First-principles data

compound  case  functional  remark  result
Si₄O₅N₂ (amorphous)  one HF molecule, at one cell's bottleneck, in a ring of 6 Si, 1 N and 5 O atoms, centred 2.11 Å from the nearest atom of the undisturbed glass, closest contact H to O 1.55 Å, at the transition state  r2SCAN+rVV10  a learned potential made the glass; for the intact gas, which may also react with the glass  highest harmonic frequency of the guest (host atoms fixed) 3320 cm^-1; 2nd highest harmonic normal-mode frequency of the gas species with the glass network fixed 960 cm^-1; 3rd highest harmonic frequency of the guest (host atoms fixed) 640 cm^-1; 4th highest harmonic vibrational wavenumber of the guest in the rigid glass 330 cm^-1; 5th highest harmonic vibrational wavenumber of the guest in the rigid glass 280 cm^-1
gaseous LaCp2(tBu)  -  PBE0-D3(BJ)  -  d_min(La-C), central atom to ligand 2.483 Å; longest center-to-ligand La-C distance 2.834 Å; central La atomic charge from intrinsic atomic orbitals 1.05 e; q(La) of the central atom from Bader analysis 1.80 e